HP2-SiS2 (P2_1/c, monoclinic), copper substitutional on silicon (site 2 of 3), 1 in 12; r2SCAN; substitution energy 3.90 eV
Mg2Ga (P31c, trigonal), silicon substitutional on gallium (9-fold site), 1 in 18; HSE06 (remark: doubtful: it includes the strain energy of another functional's geometry); substitution energy 0.31 eV
CrB-type YSi (Cmcm, orthorhombic), lanthanum substitutional on yttrium, 1 in 16; PET-MAD-S 1.6 (machine-learned potential); substitution energy 0.42 eV
TaTe4 (C2/c), Mn substituting for Ta, 1 in 6; LDA (remark: doubtful: it includes the strain energy of another functional's geometry); substitution energy 1.87 eV
CaCu2O4 (Pmna, orthorhombic), mercury substitutional on copper, 1 in 8; TM (remark: doubtful: it includes the strain energy of another functional's geometry); substitution energy 1.67 eV
Te (P3_121, trigonal), substitutional tin impurity, 1 in 27; r²SCAN+D3(BJ)+SOC (remark: doubtful: it includes the strain energy of another functional's geometry); substitution energy -0.01 eV
MnFe2Al (I4/mmm, tetragonal), zinc substitutional on aluminum, 1 in 8; optPBE-vdW (remark: doubtful: it includes the strain energy of another functional's geometry); substitution energy 1.61 eV
AuGaTe2 (P1, triclinic), silicon substitutional on gallium (next to 1 Au and 4 Te), 1 in 8; PET-MAD-S 1.6+D3(BJ) (machine-learned potential); substitution energy 1.21 eV
SrMgAl4 (P-3m1, trigonal), silver substitutional on magnesium, 1 in 9; PBEsol; substitution energy 0.46 eV
D022 TaAl3, sodium substitutional on tantalum, 1 in 9; r2SCAN; substitution energy 2.73 eV
InNbO4 (P2/c, monoclinic), iridium substitutional on niobium, 1 in 4; HSE06; substitution energy 8.37 eV
Mg2YGe2 (I4/mmm), La substituting for Y, 1 in 5; HSE06; substitution energy -0.62 eV
Y8AsP3Te4 (R-3m, rhombohedral), lanthanum substitutional on yttrium (next to 1 As, 2 P and 3 Te), 1 in 16; r2SCAN; substitution energy -0.06 eV
Al4N3P (P3m1), Se substituting for P, 1 in 4; PET-OMAD-S (machine-learned potential); substitution energy 0.13 eV
NaVO2F2 (P21), K substituting for Na, 1 in 4; r²SCAN+rVV10; substitution energy 0.01 eV
Mg2C3 (C2/m, monoclinic), boron substitutional on carbon (5-fold site), 1 in 36; optB88-vdW (remark: doubtful: it includes the strain energy of another functional's geometry); substitution energy 1.10 eV